DFT results

Compound; Space group; System; Functional; Remark; Result
MgZnO2; R-3m; -; revPBE; doubtful: it includes the strain energy of another functional's geometry; energy difference ΔE relative to Cmmm (form 1) 42.08 meV atom⁻¹
ZrTi3O8; C2/m; (001) plane strained biaxially by +1%; LDA; -; average volume per atom 10.7 Å³ per atom
BaSr2Ru3O9; Cmmm; (100) plane strained biaxially by -4.5%; MS2; doubtful: the cell isn't fully relaxed; average volume per atom 11.8 Å³ per atom
L12 YPt3; Pm-3m; -; PBEsol; doubtful; "density of states N(E) averaged over approximately E_F ± 0.2 eV 0.659 states/eV per atom; Fermi velocity averaged over the Fermi surface 4.139 10⁵ m/s"
In2AlAsSb2; Pm; -0.5% biaxial strain in the (010) plane; CHGNet 0.3.0 (machine-learned potential); -; average volume per atom 31.7 Å³ per atom
BiP6; C2/m; -; r2SCAN; -; calculated bandgap 0.00 eV
In2PAs; R3m; -; GFN1-xTB (tight binding); -; average volume per atom 27.2 Å³ per atom
zirconium(IV) selenide; Fm-3m; -; r2SCAN+D3(BJ); -; formation enthalpy -1.24 eV atom⁻¹
Hf2GeSiO8; I-4; -1.5% uniaxial deformation along [100]; PBEsol; -; average volume per atom 9.9 Å³ per atom
Pt3Se4Te2; -; free-standing 2D crystal, -1% in-plane biaxial strain; PBEsol; doubtful; vacuum work function 4.77 eV
caesium germanium iodide; P4/mbm; at the lattice parameters of CsSnI3; PBEsol; -; electron effective mass m* 0.16 m_e
KLiNb2O6; R3; -; MACE-MPA-0 (machine-learned potential); without LO-TO splitting; top zone-centre optical mode 864 cm-1